Y2Ga2ICl7 in P1, #1 was studied in r²SCAN+rVV10 (remark: doubtful), where its CBM effective mass equals 1.45 m_0.
Within HSEsol, La2PdNiCu(010) surface in P21/m, #11 (6.2 Å thin film) is found to have a work function φ of 3.08 eV.